{"formula": "PdCoP(100)", "sg": "P4/nmm, #129", "case": "7.1 Å slab", "xc": "DFT-PBEsol", "remark": "doubtful", "electronic DOS in a window of about ±0.2 eV centered on the Fermi energy [states/eV per atom]": 0.605}
{"formula": "AlPt₂Cr", "sg": "P4/mmm, #123", "xc": "DFT (LDA)", "electronic DOS in a window of about ±0.4 eV centered on the Fermi energy [states/eV per atom]": 0.649, "near-EF spin polarization [%]": 42.08, "largest atomic spin magnetic moment [μB]": 2.806}
{"formula": "CdHg2S3", "sg": "Cm", "case": "neutral Hg-on-Cd antisite, 30-atom cell", "xc": "DFT-PBEsol", "theoretical HOMO-LUMO energy gap ΔEHL [eV]": 0.000}
{"formula": "TiMn2O6", "sg": "P-31m", "case": "neutral O vacancy, 27-atom cell", "xc": "r²SCAN+rVV10", "remark": "not the ground state", "total magnetic moment per cell [μB]": 20, "largest atomic spin magnetic moment [μB]": 3.236}
{"formula": "ordered Sn₀.₅Ge₀.₅S₀.₅Se₁.₅", "sg": "P2₁/m, #11", "case": "two-dimensional crystal, 2L", "xc": "r²SCAN+D3(BJ)", "energy of cleavage [J m⁻²]": 0.32}
{"formula": "SnGaCuSe₄", "sg": "I4̄, #82", "case": "neutral copper antisite on the gallium site, supercell size: 35 atoms, reference: pure elements", "xc": "DFT-r2SCAN", "remark": "doubtful", "formation energy [eV]": 1.82}
{"formula": "Zr3Ta2AlC2", "sg": "P3m1", "xc": "DFT-r2SCAN", "cell volume per atom [Å3/atom]": 16.6}
{"formula": "ordered Cd₀.₂₅Hg₀.₇₅S", "sg": "Pmn2₁, #31", "case": "bismuth on the cadmium site, 1/4 substitution", "xc": "WC", "theoretical largest Eg near the Fermi energy [eV]": 0.452, "theoretical HOMO-LUMO energy gap ΔEHL [eV]": 0.000}